Calculated properties

We ran DFT (r2SCAN) on intermetallic AuCu2Ag4In2 (Cm) and found that its atomic volume is 17.0 Å³ per atom. We ran PET-MAD-S 1.6 (machine-learned potential) on TiNbCAs (P-6m2) and found that its atomic volume is 13.8 Å³ per atom. We ran r2SCAN+rVV10 on 1T-tantalum carbosulfide (P-3m1) and found that its atomic volume is 16.0 Å³ per atom. When BaPdGeSi2 (I4mm) is calculated with MACE-MPA-0 (machine-learned potential), the atomic volume is 21.0 Å³ per atom. When GaTaO4 (gallium tantalate) (I4_1md) is calculated with DFT (PBEsol), the atomic volume is 10.9 Å³ per atom. We ran DFT (PBEsol) on NaReO4 (I41/a) and found that its atomic volume is 13.9 Å³ per atom. When KLiCu2Cl4 (potassium lithium copper chloride) (I222) is calculated with DFT (PBEsol), the atomic volume is 23.1 Å³ per atom. We ran hybrid DFT (HSE06) on Cs2CuAuCl2Br4 (I4/mmm) and found that its atomic volume is 33.8 Å³ per atom. When Ba2LaRu6Sb6 (Fmmm) is calculated with DFT (r2SCAN), the atomic volume is 23.4 Å³ per atom. When Ti5NbC2 (titanium niobium carbide) (Pm) is calculated with DFT (PBEsol), the atomic volume is 14.3 Å³ per atom. When CdYCu (P-62m) is calculated with OFR2, the atomic volume is 20.2 Å³ per atom. We ran DFT (PBEsol) on intermetallic Sr3MgCd3La (I4/mmm) and found that its atomic volume is 31.2 Å³ per atom. We ran SevenNet-0 (machine-learned potential) on CoPTe (Pca21) and found that its atomic volume is 16.5 Å³ per atom. We ran hybrid DFT (HSE06) on In4AlP3As2 (Imm2) and found that its atomic volume is 25.5 Å³ per atom. We ran DFT (PBEsol) on intermetallic NbAu4 (I4/m) and found that its atomic volume is 17.0 Å³ per atom. When PbSO (P2_13) is calculated with DFT (PBEsol), the atomic volume is 17.7 Å³ per atom.